First-principles data

Crystal	Space group	Case	Functional	Remark	Log10 of the vacancies per host atom needed to trap half of the Br (100 °C)	Log10 of the vacancies per host atom needed to trap half of the Br (400 °C)	Log10 of the vacancies per host atom needed to trap half of the Br (800 °C)
iridium monosilicide (IrSi)	Pnma	Br bound to the Si vacancy	r2SCAN+rVV10 on rescaled r2SCAN geometries	not checked against measurements; the lowest interstitial has a host atom off its site, which may take a high barrier to reach; the small cell strains the interstitial, raising its energy	-73.5	-40.6	-25.3